Simulation summary

Compound & Symmetry & System & Functional & Remark & Result & lab value \\
\hline
Sr$_2$Zn$_2$OSe$_2$F$_2$ & I4/mmm, #139 & at the lattice parameters of Ba$_2$Zn$_2$OSe$_2$F$_2$ & HSE06+BSE & - & binding energy E$_b$ of the lowest-energy direct exciton 0.515 eV; 589 nm refractive index with excitonic contributions included 2.445 & - \\
LiTlZrF$_6$ & P312, #149 & (0001) in-plane biaxial strain of -1.5% & HSE06+BSE & - & binding energy E$_b$ of the lowest-energy direct exciton 1.940 eV; E$_{opt}$ (first bright exciton) 4.952 eV; 589 nm refractive index with excitonic contributions included 1.705 & - \\
ordered Si$_{0.5}$Ge$_{0.5}$O$_2$ & P1, #1 & biaxially strained by +1% in the (100) plane, cell otherwise fixed & HSE06+BSE & - & binding energy E$_b$ of the lowest-energy direct exciton 1.223 eV; E$_{opt}$ (first bright exciton) 5.355 eV; 589 nm refractive index with excitonic contributions included 1.698 & - \\
elpasolite Cs$_2$KScCl$_6$ & Fm-3m, #225 & - & HSE06+BSE & - & binding energy E$_b$ of the lowest-energy direct exciton 2.054 eV; E$_{opt}$ (first bright exciton) 4.126 eV; 589 nm refractive index with excitonic contributions included 1.778 & - \\
NaHF & C2/m, #12 & - & HSE06+BSE & - & binding energy E$_b$ of the lowest-energy direct exciton 2.285 eV; E$_{opt}$ (first bright exciton) 6.078 eV; 589 nm refractive index with excitonic contributions included 1.417 & - \\
ZnPbF$_6$ & R-3, #148 & - & HSE06+BSE & - & binding energy E$_b$ of the lowest-energy direct exciton 0.997 eV; 589 nm refractive index with excitonic contributions included 1.742 & - \\
SrCaTi$_2$SnO$_8$ & Cm, #8 & - & HSE06+BSE & - & binding energy E$_b$ of the lowest-energy direct exciton 1.285 eV; E$_{opt}$ (first bright exciton) 3.641 eV; 589 nm refractive index with excitonic contributions included 2.074 & - \\
Ba$_2$AlNbO$_6$ & Fm-3m, #225 & uniaxial strain ε = +3% along [111] & HSE06+BSE & - & binding energy E$_b$ of the lowest-energy direct exciton 0.750 eV; 589 nm refractive index with excitonic contributions included 2.267 & - \\
ordered Cs$_{0.5}$Rb$_{0.25}$K$_{0.25}$F & P2/m, #10 & at the lattice parameters of Cs$_2$RbTlF$_4$ & HSE06+BSE & - & binding energy E$_b$ of the lowest-energy direct exciton 1.351 eV; E$_{opt}$ (first bright exciton) 5.938 eV; 589 nm refractive index with excitonic contributions included 1.565 & - \\
wolframite-type GaTaO$_4$ & - & - & G0W0+BSE & doubtful: the k-points may have missed a band edge, or a crossing of bands & binding energy E$_b$ of the lowest-energy direct exciton 0.568 eV & - \\
beta-BeO & - & - & HSE06+BSE & - & binding energy E$_b$ of the lowest-energy direct exciton 0.749 eV; E$_{opt}$ (first bright exciton) 8.503 eV; 589 nm refractive index with excitonic contributions included 1.741 & BeO (hexagonal, P63mc): refractive index 1.72 (at 589 nm); BeO (wurtzite, P63mc): exciton binding energy 0.175 eV \\
monoclinic AlNbO$_4$ & - & (001) in-plane biaxial strain of +1% & HSE06+BSE & - & binding energy E$_b$ of the lowest-energy direct exciton 1.155 eV; E$_{opt}$ (first bright exciton) 4.395 eV; 589 nm refractive index with excitonic contributions included 2.090 & - \\
BaCu$_3$O$_4$ & Cmmm, #65 & uniaxial strain ε = +4.5% along [001] & HSE06+BSE & - & binding energy E$_b$ of the lowest-energy direct exciton 0.824 eV; E$_{opt}$ (first bright exciton) 2.850 eV & - \\
hexagonal LiO & P6$_3$/mmc, #194 & - & HSE06+BSE & - & binding energy E$_b$ of the lowest-energy direct exciton 2.556 eV; E$_{opt}$ (first bright exciton) 3.739 eV & - \\
ordered NaMg$_{0.5}$Hg$_{0.5}$F$_3$ & R3, #146 & +1% [1-100] uniaxial strain, lateral dimensions fixed & G0W0+BSE & - & binding energy E$_b$ of the lowest-energy direct exciton 1.797 eV; E$_{opt}$ (first bright exciton) 4.929 eV; 589 nm refractive index with excitonic contributions included 1.523 & - \\
ilmenite-type LiNbO3 & R-3 & +2% biaxial strain in the (11-20) plane & HSE06+BSE & - & binding energy E$_b$ of the lowest-energy direct exciton 1.005 eV; E$_{opt}$ (first bright exciton) 4.566 eV; 589 nm refractive index with excitonic contributions included 2.183 & unstrained LiNbO3 (R3c): refractive index 2.2 (at 1060 nm, 298 K) \\